First-principles data

Crystal & Space group & Method & Electrons per atom (filled shells, Mn 3d) & Band centre from the valence band top (filled shells, Mn 3d) [eV] & Electrons per atom (filled shells, S 3p) & Band centre from the valence band top (filled shells, S 3p) [eV] \\
\hline
Mg$_4$MnS$_5$ & C2/m, No. 12 & r2SCAN & 5.3 & -2.52 & 5.4 & -2.77 \\